First-principles data

HSE gives a (11-20)-oriented MgLaCuP2 surface (P3m1) (4.1 Å film) a calculated minimum vertical band gap of 1.908 eV.

vdW-DF-cx predicts that the (100) surface of Ba4As2O (I4mm) (10.1 Å film) has a calculated minimum vertical band gap of 1.030 eV.

HSEsol predicts that the (101) surface of AuGaSe2 (P42/m) (17.6 Å film) has a calculated minimum vertical band gap of 3.009 eV.

SCAN+rVV10 predicts that RbCu2I3 (Pnma) has a calculated minimum vertical band gap of 2.354 eV.

DFT-LDA predicts that TiGeO4 (I-4m2) has a calculated minimum vertical band gap of 2.484 eV.

r²SCAN predicts that a (11-20)-oriented SnGe4Se2Te3 surface (R3m) (4.1 Å film) has a calculated minimum vertical band gap of 1.103 eV.

r²SCAN predicts that Cs2LiSb (Cmcm) has a calculated minimum vertical band gap of 1.350 eV.

r²SCAN gives a (100)-oriented Ra2MgF6 surface (I4/mmm) (8.2 Å film) a calculated minimum vertical band gap of 6.364 eV.